Simulation summary

ωB97X-D3(BJ) run on gaseous YCp2(SH)⁺, doublet, cation of: bis(cyclopentadienyl)(sulfanyl)yttrium finished: highest Hirshfeld spin population on one cyclopentadienyl ligand = 0.34, Hirshfeld α−β population summed over the SH ligand = 0.62